Within r2SCAN+rVV10, Na5CeS4 (space group Immm) is found to have an average net Bader charge per Na atom of 0.84 e, an average net Bader charge per Ce atom of 1.87 e and an average net Bader charge per S atom of -1.51 e.